Within HISS, the •Si≡Si3 defect near the HfO2/Si(001) interface (0.6 Å into the Si from interface 1, the upper (001) face of Si against HfO2, total charge 0, reaction: Si-H + HF → Si-F + H2) (remark: one path at one site in one model; an end point may not be fully relaxed; the path dips below its end; not checked against measurements) is found to have an energy of the final state relative to the neutral passivated site alone and HF in the gas of -0.21 eV.